Computed values

hydrogen ion (proton) bound to O at the 180° ferroelectric domain wall on (010) in polar orthorhombic (Pca2₁) ZrO2, DW type: tetragonal pattern conserved with no polar-layer offset, charge: +1, defect position in nonpolar parent cell: (0.25, 0.75, 0.25), site: 3-fold O, DW area per defect: 54 Å² by HSE06 on r2SCAN+rVV10 geometries (remark: not checked against measurements; the proton changes its anion as the wall passes; uncorrected for its images' field, which can attract the wall) -> absolute energy difference between the two domains 0.008 eV
elementary step SiClCH3* + * → CH3* + SiCl* on tetragonal WSi2(112) with Si termination by rev-vdW-DF2 (remark: not checked against measurements) -> ΔrE for separately adsorbed species -0.12 eV